Simulation summary

We ran DFT-r2SCAN on CuNbTe2 (space group P63mc) (element: Te) and found that its average screening contribution to the Te 3d5/2 shift is 0.70 eV.